First-principles data

crystal  case  method  remark  result
O vacancy with 2 N in place of 2 O beside it near the interface of orthorhombic Hf0.5Zr0.5O2(100) on amorphous SiO2  0.3 Å into the orthorhombic Hf0.5Zr0.5O2 from interface 1  HSE06  one site in one model; the defect moves or rebonds away from this site  net spin moment (charge state +5) 1 μB; largest Hirshfeld spin of one atom, on N (charge state +5) 0.51 μB
Si-I  defect pair of a substitutional Au impurity and Cr in an interstitial position, net spin 3 μB at charge 0 and 4 μB at charge -1  HSE06 + one-dimensional multiphonon theory  from an extrapolated curve; such values missed their lab check badly, and real capture can be far faster  direct multiphonon capture cross-section at 300 K (electron capture at charge 0) 4.2e-15 cm²; direct multiphonon capture cross-section at 150 K (electron capture at charge 0) 7.2e-15 cm²; direct multiphonon capture cross-section at 450 K (electron capture at charge 0) 2.9e-15 cm²; direct multiphonon capture coefficient at 300 K (electron capture at charge 0) 8.7e-08 cm³/s; activation energy of the capture cross-section near 300 K (electron capture at charge 0) -0.02 eV